Calculated properties

Q: What does DFT (PBEsol) give for NiMnF₆ (space group R-3) (remark: doubtful)?
A: The orientationally averaged effective hole mass (harmonic average) is 8.076 m₀.

Task: estimate the DFT (LDA) result for CdI2-type nickel dioxide (under uniaxial strain of +0.8% in the [1-100] direction) (remark: doubtful: it relaxed to a cell whose proportions differ from the given one's by over 8%).
Answer: orientationally averaged effective hole mass (harmonic average) 3.251 m₀, E_strained − E_unstrained 0.614 meV atom⁻¹ and stress along the uniaxial loading direction (positive for tension) 2.740 GPa

Q: What does MS-PBEl give for ScCs₂I₅ (space group P4/mmm) (+1.5% uniaxial deformation along [001], cell otherwise fixed) (remark: doubtful)?
A: The orientationally averaged effective hole mass (harmonic average) is 1.261 m₀.

Q: What does mBJ give for InSbP₂O₈ (space group C2/m) (remark: doubtful)?
A: The orientationally averaged effective hole mass (harmonic average) is 5.091 m₀.

Task: estimate the PBEsol+D3 result for Al6Se5S (space group P3m1) (-1.5% biaxial strain in the (0001) plane).
Answer: orientationally averaged effective hole mass (harmonic average) 0.643 m₀

Q: What does vdW-DF-C09 give for lutetium niobate (space group I4₁/amd)?
A: The orientationally averaged effective hole mass (harmonic average) is 1.432 m₀.

Task: estimate the HSE12s result for InScMgSiO₆ (space group R3) (fixed MgAlInSiO₆ cell) (remark: doubtful).
Answer: orientationally averaged effective hole mass (harmonic average) 1.691 m₀

Task: estimate the DFT (r2SCAN) result for Sc2Se2Te (space group Immm).
Answer: orientationally averaged effective hole mass (harmonic average) 0.256 m₀

Q: What does DFT (PBEsol) give for SrCaCu4O4 (space group I-4m2) (+2.25% shear strain between [100] and [001])?
A: The orientationally averaged effective hole mass (harmonic average) is 0.591 m₀, the E_strained − E_unstrained is 0.497 meV atom⁻¹ and the σ_shear is 0.576 GPa.

Q: What does GLLB-SC give for KCsI₂O₆ (space group Pm)?
A: The orientationally averaged effective hole mass (harmonic average) is 0.749 m₀.

Q: What does DFT (r2SCAN) give for Ga₂SiGeO₆ (space group P31m) (at 3 GPa)?
A: The orientationally averaged effective hole mass (harmonic average) is 1.003 m₀.

Task: estimate the DFT (PBEsol) result for scandium pyrogermanate (space group C2/c) (remark: doubtful).
Answer: orientationally averaged effective hole mass (harmonic average) 2.796 m₀

Q: What does HSE06+D3(BJ) give for C₁₀H₁₂O₈ (space group P-1) (at 4.5 GPa) (remark: doubtful)?
A: The orientationally averaged effective hole mass (harmonic average) is 3.497 m₀.

Task: estimate the hybrid DFT (HSE06) result for MnAgKCl₆ (space group P312) (remark: doubtful).
Answer: orientationally averaged effective hole mass (harmonic average) 3.512 m₀

Q: What does GLLB-SC give for SnPb₅S₃Te₃ (space group P3m1) (under uniaxial strain of -2.4% in the [0001] direction) (remark: doubtful)?
A: The orientationally averaged effective hole mass (harmonic average) is 0.143 m₀.

Q: What does DFT (r2SCAN) give for strontium nitride chloride (space group Fd-3m) (remark: doubtful)?
A: The orientationally averaged effective hole mass (harmonic average) is 2.076 m₀.

Q: What does rMS-RPBEl give for PbLa2Nb2O9 (space group I4/mmm) (on the lattice of BaLa2Nb2O9)?
A: The orientationally averaged effective hole mass (harmonic average) is 1.019 m₀.

Task: estimate the DFT (PBEsol) result for Hg₂Mg₃Se₅ (space group I-4m2) (+0.75% biaxial strain parallel to (001)).
Answer: orientationally averaged effective hole mass (harmonic average) 0.273 m₀, E_strained − E_unstrained 0.351 meV atom⁻¹ and average in-plane normal stress (+ tensile, − compressive) 0.280 GPa

Q: What does DFT (r2SCAN) give for YLaAg₂S₄ (space group I-4m2)?
A: The orientationally averaged effective hole mass (harmonic average) is 0.475 m₀.

Q: What does rev-vdW-DF2 give for W₃S₂Se₂Te₂ (space group P3m1)?
A: The orientationally averaged effective hole mass (harmonic average) is 1.069 m₀.

Q: What does WC give for Ca₂GeSe₄ (space group P2₁/m)?
A: The orientationally averaged effective hole mass (harmonic average) is 0.466 m₀.

Q: What does vdW-DF2 give for carbon diselenide (space group Pa-3) (at 6 GPa)?
A: The orientationally averaged effective hole mass (harmonic average) is 0.726 m₀.

Q: What does DFT (LDA) give for MgPb₂Se₃ (space group Immm) (+3% biaxial strain parallel to (001))?
A: The orientationally averaged effective hole mass (harmonic average) is 0.183 m₀, the E_strained − E_unstrained is 14.55 meV atom⁻¹ and the average in-plane normal stress (+ tensile, − compressive) is 3.001 GPa.

Q: What does DFT (PBEsol) give for ZrRb₂ClBr₅ (space group I4mm) (remark: doubtful)?
A: The orientationally averaged effective hole mass (harmonic average) is 1.119 m₀.

Task: estimate the DFT (r2SCAN) result for gallium antimonate (space group Pnc2) (remark: doubtful).
Answer: orientationally averaged effective hole mass (harmonic average) 1.733 m₀

Q: What does DFT (r2SCAN) give for LiRbTeBr₄Cl₂ (space group C2) (remark: doubtful)?
A: The orientationally averaged effective hole mass (harmonic average) is 4.309 m₀.

Task: estimate the DFT (PBEsol) result for coesite (silica) (space group C2/c).
Answer: orientationally averaged effective hole mass (harmonic average) 3.560 m₀

Task: estimate the r2SCAN+rVV10 result for zirconium disulfide (space group P6₃mc) (ε_biax = +1% in the (0001) plane, all other strains zero).
Answer: orientationally averaged effective hole mass (harmonic average) 0.869 m₀, E_strained − E_unstrained 2.288 meV atom⁻¹ and average in-plane normal stress (+ tensile, − compressive) 1.637 GPa

Q: What does DFT (LDA) give for GeP₂O₆F₂ (space group P-3) (fixed SnP₂O₆F₂ cell) (remark: doubtful)?
A: The orientationally averaged effective hole mass (harmonic average) is 3.123 m₀.

Task: estimate the DFT (PBEsol) result for 15R-zinc sulphide (space group R3m).
Answer: orientationally averaged effective hole mass (harmonic average) 0.388 m₀
As measured, ZnS (phase not stated) has a hole mass of 0.58 m_e.

Q: What does rVV10 give for C11H17NO3 (space group P1) (+1.5% uniaxial strain along [001], other dimensions held) (remark: doubtful)?
A: The orientationally averaged effective hole mass (harmonic average) is 4.620 m₀.

Q: What does HSE06+D3 give for C₆H₄N₂O₄ (space group P2₁/c) (at 3 GPa) (remark: doubtful)?
A: The orientationally averaged effective hole mass (harmonic average) is 2.417 m₀.